Computed values

With RPBE on rescaled r2SCAN geometries, we obtain for He bound to the Nb vacancy in NbAl3 (I4/mmm) (12 Al neighboring He, counting the cost of forming the Nb vacancy, chemical potentials from gas-phase He and elemental Nb) (remark: not checked against measurements) a solution energy without ZPE correction of 3.42 eV and a zero-point-corrected dissolution energy (zero-point term from r²SCAN) of 3.50 eV.